With r²SCAN, we obtain for the (001) face of PdNi [C2/m, No. 12] (4.3 Å thick film) a net spin moment of 0.57 μB/atom.
Calculations on a neutral Zn_Ge center in Zn2SiGeP4 [I-4, No. 82] (pure-element reservoirs, 40-atom supercell) with GGA-PBEsol yield an energy of formation of 1.25 eV.